Calculated properties

AM05 predicts that Ge13C (I-4m2) (+2% biaxial strain in the (001) plane, other dimensions held) has a N(E) within ~0.4 eV of EF of 0.096 states/eV per atom.
r²SCAN+D3(BJ) gives monoclinic ordered HfTe0.5Se2.5 (No. 6) a N(E) within ~0.4 eV of EF of 0.091 states/eV per atom, an ω_max(Γ) of the simulation cell of 287.2 1/cm and an E_mix (ref. HfSe3 and HfTe3, both P21/m) of -8.190 meV atom⁻¹.
LDA (VWN)+SOC predicts that monoclinic intermetallic Mo10AlSn (No. 12) has a N(E) within ~0.4 eV of EF of 0.860 states/eV per atom.
HISS predicts that orthorhombic intermetallic LaAuGa (No. 44) has a N(E) within ~0.4 eV of EF of 0.335 states/eV per atom.
HSE06 predicts that tetragonal Sr4NiPtZn2N2 (No. 139) has a N(E) within ~0.4 eV of EF of 0.565 states/eV per atom, a modulus of rigidity (Hill average) of 27.92 GPa, an E_VRH of 72.45 GPa, an ω_max(Γ) of the simulation cell of 798.9 1/cm, an E_mix (ref. Sr2NiZnN and Sr2PtZnN, both P4/mmm) of -7.982 meV atom⁻¹ and a Poisson's ratio (Voigt–Reuss–Hill average) of 0.297.
TM predicts that InTe (Fm-3m) has a N(E) within ~0.4 eV of EF of 0.408 states/eV per atom.
LDA predicts that InGaV2As4 (Amm2) has a N(E) within ~0.4 eV of EF of 0.641 states/eV per atom, a spin polarization near the Fermi level of 80.65 % and a maximum site-projected spin moment of 1.749 μB.
HSE06+D3(BJ) gives trigonal HfZrTiTe6 (hafnium zirconium titanium telluride) (No. 149) a N(E) within ~0.4 eV of EF of 0.262 states/eV per atom.